First-principles data

Compound	Symmetry	Theory	Result
HfTe	I4<sub>1</sub>md, tetragonal	DFT (r2SCAN)	interband ε2 (3 eV) 11; interband ε2 (5 eV) 12
Ca2Rh5InGe2	P4/mbm	DFT (r2SCAN)	interband ε2 (0.5 eV) 48; interband ε2 (0.75 eV) 30; interband ε2 (1 eV) 27; interband ε2 (1.25 eV) 24; interband ε2 (1.5 eV) 19; interband ε2 (2 eV) 18
La<sub>4</sub>As<sub>2</sub>PSe	P2/m, monoclinic	r2SCAN+rVV10	interband ε2 (3 eV) 6.8; interband ε2 (5 eV) 7.7
W<sub>2</sub>RhPt	P4/mmm, tetragonal	DFT (r2SCAN)	interband ε2 (3 eV) 25; interband ε2 (5 eV) 13
Y<sub>4</sub>PtZn<sub>2</sub>Al	R-3m, rhombohedral	DFT (r2SCAN)	interband ε2 (3 eV) 14; interband ε2 (5 eV) 6.4
BaCa<sub>2</sub>MgRh	P4/mmm, tetragonal	DFT (r2SCAN)	interband ε2 (3 eV) 6.1; interband ε2 (5 eV) 3.4
La<sub>4</sub>Ge<sub>3</sub>	I-43d, cubic	DFT (r2SCAN)	interband ε2 (3 eV) 14; interband ε2 (5 eV) 9.0
Ca<sub>3</sub>GaGe<sub>3</sub>	Imm2, orthorhombic	DFT (r2SCAN)	interband ε2 (3 eV) 17; interband ε2 (5 eV) 7.0
Ti9NbAl2	P4/mmm	DFT (r2SCAN)	interband ε2 (0.5 eV) 109; interband ε2 (0.75 eV) 62; interband ε2 (1 eV) 46; interband ε2 (1.25 eV) 38; interband ε2 (1.5 eV) 30; interband ε2 (2 eV) 21
YAgO	Cmce	DFT (r2SCAN)	interband ε2 (0.5 eV) 13; interband ε2 (0.75 eV) 3.0; interband ε2 (1 eV) 1.7; interband ε2 (1.25 eV) 1.5; interband ε2 (1.5 eV) 2.1; interband ε2 (2 eV) 3.3
CaRh3Si2	Imma	DFT (r2SCAN)	interband ε2 (0.5 eV) 30; interband ε2 (0.75 eV) 20; interband ε2 (1 eV) 26; interband ε2 (1.25 eV) 21; interband ε2 (1.5 eV) 24; interband ε2 (2 eV) 15
La2Ni4GeAs3	P-4m2	DFT (r2SCAN)	interband ε2 (3 eV) 10; interband ε2 (5 eV) 8.5